Computed values

trigonal Ni₂Al₃ intermetallic (space group No. 164), Cd solute, chemical-potential range limited by precipitation of the pure elements or by vacancies forming spontaneously, without other compounds as competing phases | optB86b-vdW on r2SCAN geometries (remark: the same calculation in r2SCAN missed its lab check; this route is in doubt) | equilibrium Ea for Ni-vacancy-assisted diffusion from the ground-state site, Ni-rich: 6.18 eV | Ni-rich equilibrium activation enthalpy of diffusion via V_Al, with its most stable site as the zero of energy: 2.52 eV | Al-rich equilibrium activation enthalpy of diffusion via V_Ni, with its most stable site as the zero of energy: 2.47 eV | equilibrium Ea for Al-vacancy-assisted diffusion from the ground-state site, Al-rich: 3.96 eV